Computed values

With RPBE on r2SCAN geometries, we obtain for Mo_Ru in a-Ru70Ta30 (mean over sites) (remark: not checked against measurements; a learned potential made the glass; sites were chosen for an easy hop of the host's atom) a vacancy-mediated migration barrier into an adjacent Ru vacancy of 0.34 eV.
With PBEsol on r2SCAN geometries, we obtain for Mo_Ru in a-Ru46W28N26 (mean over sites) (remark: not checked against measurements; a learned potential made the glass; only 2 sites gave a value; sites were chosen for an easy hop of the host's atom) a vacancy-mediated migration barrier into an adjacent Ru vacancy of 0.83 eV.